DFT results

Crystal & Space group & Functional & Remark & Result \\
\hline
PbGaO(BO3) & Pnma & r2SCAN, averaged at 300 K & - & mean hole mass 2.14 mₑ \\
monoclinic AcSb$_2$O$_4$I & C2/m, No. 12 & r2SCAN+rVV10 & - & density 6.73 g/cm³; cohesive energy 4.80 eV/atom \\
Li4ZnO3 & Pmn21 & the Bethe-Salpeter equation (on r2SCAN's bands) & - & binding energy of the lowest singlet exciton by the Bethe-Salpeter equation 0.917 eV; height of the first bright exciton above the lowest singlet 0.000 meV; total oscillator strength of the first bright exciton 0.78 per nm³; best-polarised oscillator strength of the first bright exciton 2.4 per nm³; height of the lowest singlet exciton above the lowest triplet 128.8 meV \\
orthorhombic Th$_2$Tc$_3$Ga & Cmcm, No. 63 & anisotropic Eliashberg theory in r2SCAN & - & superconducting temperature by anisotropic Eliashberg theory in r2SCAN 6.5 K \\
BaAg2S2 & R-3m & r2SCAN+rVV10 & - & calculated least direct gap 1.29 eV \\
tetragonal LaAgSiS$_4$ & I-4, No. 82 & r2SCAN+rVV10 & - & magnetic moment 0.00 μB/atom \\
AuSbSe & Cm & r2SCAN+D4 & - & density 9.34 g/cm³; states at Fermi level 0.26 per eV per atom \\
Ni3In2S2 & R-3m & DFT (r2SCAN) & - & resistivity at 300 K of a square wire 8 nm wide in r2SCAN 39.8 μΩ cm \\
orthorhombic CsBi$_2$ClF$_6$ & Imm2, No. 44 & PBEsol, harmonic & - & lowest optical phonon at Γ (negative if imaginary) by PBEsol 20 cm⁻¹; highest phonon at Γ without the LO shift by PBEsol 452 cm⁻¹; lowest phonon among the waves that double the cell (negative if imaginary) by PBEsol -14 cm⁻¹; most imaginary phonon (negative, or 0 if there is none) by PBEsol -14 cm⁻¹; top of the phonon spectrum by PBEsol 492 cm⁻¹ \\
cubic MgPdSn & F-43m, No. 216 & DFT (r2SCAN) & - & width of the clear window above the lowest plasmon 0.00 eV; width of the hyperbolic range of photon energy 0.00 eV; chroma C* 58; lightness L* 93; redness a* -14; yellowness b* 56 \\
tetragonal La$_3$Po$_4$ & I4$_1$/amd, No. 141 & DFT (r2SCAN) & the magnetic order is undecided & largest atomic moment 0.13 μB; magnetisation 0.03 T; size of the spin polarisation at Fermi level 35 %; lead of parallel spins over the best other order 3 meV per magnetic atom \\
P2S & Cmcm & HSE06+D3 & - & calculated band gap 0.85 eV \\
rhombohedral Ge$_2$I$_3$Br & R-3m, No. 166 & r2SCAN+rVV10 & - & calculated Kane energy of the transition across the least direct gap 0.37 eV; calculated height of the onset of absorption above the band gap 0.42 eV \\
Bi2ClF & C2/m & hybrid DFT (HSE06) & - & calculated band gap 0.82 eV \\
K2MgRuH6 & Fm-3m & hybrid DFT (HSE06) & - & calculated least direct gap 2.15 eV \\
LiMg & Fd-3m & DFT (r2SCAN) & - & energy above competing phases 23 meV/atom; states at Fermi level 0.34 per eV per atom \\